{"formula": "rhombohedral SrPtCuZn", "sg": "R3m", "case": "neutral Zn-on-Pt antisite (ZnPt), relative to the pure elements, supercell of 32 atoms", "xc": "r2SCAN", "energy of formation [eV]": 1.35}
{"formula": "trigonal LaRh2P2", "sg": "P3221", "case": "neutral Rh self-interstitial (Rh_i), relative to the pure elements, supercell of 30 atoms", "xc": "PBEsol", "energy of formation [eV]": 0.29}